Calculated properties

Calculations on the (Ge_Zr–Sr_Zr) defect complex in monoclinic zirconia (charge -1, spin 1/2, about C1 symmetry, nucleus: Ge with 6 O at 1.85 to 2.05 Å, part of the defect, 2.92 Å from the atom with the most spin) with PBEsol on HSE06 geometries (remark: this charge is never the stable one) yield a ⁷³Ge NQCC (eQV_zz/h) of 8.97 MHz and a Voronoi atomic spin population ρ of -0.003 electrons.

Calculations on Li on Ta's site in amorphous Ta50N32O18 (mean over sites) with r²SCAN (remark: a learned potential made the glass) yield a QTAIM charge of Li of 0.86 e, a volume enclosed by the zero-flux surfaces around Li of 2.9 Å^3, a μ(Li) of 0 μ_B and a distance between Li and the closest atom of 1.96 Å.

Calculations on a Zn atom (bonded to 4 O at 1.90 to 1.99 Å) in amorphous In-Ga-Zn-O (In:Ga:Zn = 1:1:4) (defect-free, quenched sample 6) with r2SCAN with semicore states (remark: such values missed their lab check; a learned potential made the glass; the sign means little, as η is near 1) yield a ⁶⁷Zn quadrupolar coupling constant C_Q of -14.4 MHz.

Calculations on an N atom (bonded to 2 C and Hf) of intact adsorbed Hf(NMe2)4 on clean (010) surface of β-Ga₂O₃ (coverage 0.73 per nm²) with r2SCAN on r2SCAN+rVV10 geometries (remark: the surface is metastable, as it has a lower form; partly dissociated, with a bond stretched by over 18%; a bond of the surface opens) yield a ground-state partial charge on N from Bader analysis of -1.27 e, a Bader charge on N in the core-hole state, including the charge of the hole of -1.21 e and a Bader electrons gained by the adsorbate upon core-hole creation (overestimates the charge transfer) of 0.25.

Calculations on F on O's site in amorphous Ga-Zn oxide (Ga:Zn = 5:1) (mean over 7 sites with 2 Ga around the defect's anion) with HSE06 (remark: a learned potential made the glass; not checked against measurements; a lower hop is often missed; one hop doesn't show how mobile it is) yield a minimum single-hop activation energy for F migration, q = +1 of 1.26 eV.

With r²SCAN, we obtain for interstitial N in zinc-blende GaAs in F-43m (charge 0, C2v symmetry, atom: the defect's N, with 1 As and 2 Ga as neighbours) a largest eigenvalue of the on-site force-constant matrix (all other atoms held fixed) of 26.8 eV/Å², an intermediate principal value of the onsite force-constant tensor Φii (all other atoms clamped) of 22.2 eV/Å² and an on-site force constant along the softest direction (all other atoms fixed) of 1.02 eV/Å².

Calculations on Pb-doped ZnO (P63mc, 6.25% of Zn sites substituted, 2.6×10²¹ cm⁻³) (periodic array of neutral dopants, at the undoped r2SCAN lattice, no spin-orbit coupling) with TASK on r2SCAN geometries (remark: not checked against measurements) yield a theoretical Eg (undoped host) of 2.068 eV and a theoretical E_LUMO − E_HOMO of the doped cell over the sampled k-points of 2.111 eV.

Calculations on a bilayer of H-WSTe (S-W-Te from the bottom) in AbA BcB stacking (sites lettered from the bottom, anions in capitals) with rev-vdW-DF2 with spin-orbit coupling (remark: not checked against measurements; rough, as the gap is nearly or fully closed) yield a valence band maximum with respect to the top-side vacuum level, at 0.03 of the Γ→K distance of -3.362 eV, a fraction of the VBM state localized on layer 1 from the bottom of 96 %, a fraction of the VBM state localized on layer 2 from the bottom of 4 %, a conduction band edge at a fraction 0.56 of the path from Γ to K with respect to the vacuum level above the slab of -3.327 eV, a layer 1 contribution to the CBM (layers counted from the bottom) of 4 % and a layer 2 contribution to the CBM (layers counted from the bottom) of 96 %.

With rev-vdW-DF2, we obtain for the reaction CF4* → CF3* + F* on Ir(100) a stretched C-F bond length in the TS geometry (bond breaking) of 2.36 Å, a modulus of the imaginary harmonic frequency of the transition structure on a rigid slab of 103 1/cm, a total net Bader charge of the adsorbed species in the TS geometry of -0.44 e and a ZPE correction to the forward barrier of -0.09 eV.

With r²SCAN, we obtain for an O atom (bonded to 3 Ga; 2.75 Å from the defect) (the higher in coupling of 2 such) at an O vacancy with one H 3.2 Å away (charge -1; as H on metal; the missing O was bonded to 3 Ga; the metals nearest to the vacant site are Ga at 1.6 Å, In at 1.8 Å, Ga at 2.1 Å, Ga at 3.1 Å and Ga at 3.4 Å) in amorphous In-Ga-O with In:Ga = 1:5 (remark: such values missed their lab check; a learned potential made the glass; metals trap two of the electrons, and in HSE06 such forms are almost never as stable as charge +1) a ¹⁷O quadrupole coupling C_Q (eQV_zz/h) of 6.09 MHz and a quadrupolar asymmetry parameter ηQ of 0.51.

With RPBE on rescaled r2SCAN geometries, we obtain for a self-supporting film (orientation (110), thickness 0.62 nm) of Al₂Sc in Fd3̄m, no. 227 (5 atomic layers, both faces Al-terminated) (remark: not checked against measurements) an energy per atom relative to the bulk crystal at 0 K (excess atoms referenced to Al metal) of 0.438 eV/atom and an E_excess/A_nominal at 0 K (surplus atoms vs. metallic Al) of 1.19 J/m^2.

With binary-encounter-Bethe (BEB) theory on G0W0 levels//ωB97X-D3(BJ), we obtain for gaseous Mo(cod)(CO) (name: carbonyl(1,5-cyclooctadiene)molybdenum) (remark: not checked against measurements) a total electron impact ionisation cross-section at 8 eV of 0.775 Å², a total electron impact ionisation cross-section at 10 eV of 2.38 Å², a total electron impact ionisation cross-section at 12 eV of 4.32 Å², a total electron impact ionisation cross-section at 15 eV of 8.12 Å², a total electron impact ionisation cross-section at 20 eV of 15.1 Å² and a total electron impact ionisation cross-section at 30 eV of 24.7 Å².